Computed values

With r²SCAN, we obtain for the (11-20) face of B4 magnesia (9.9 Å film) an E_vac − E_VBM of 5.92 eV. When MgO (Fm-3m) is measured, the ionisation energy is 6.7 eV (MIES).
With AM05, we obtain for a neutral F interstitial in Mg2TiGeO6 (space group R3) (40-atom cell) a net spin magnetisation per cell of 1 Bohr magnetons and a highest spin magnetic moment among all atomic sites of 0.173 Bohr magnetons.
With HSE06, we obtain for orthorhombic VTiO4 (space group Pmn21) a highest spin magnetic moment among all atomic sites of 0.817 Bohr magnetons.
Calculations on a neutral missing tin atom (V_Sn) (site 1 of 2) in monoclinic SnSiO4 (space group P2) (36-atom cell) with PBEsol yield a mean radial displacement of the defect's first coordination shell (positive outward) of -0.314 Å and a displacement d_max of the most displaced host atom of 0.983 Å.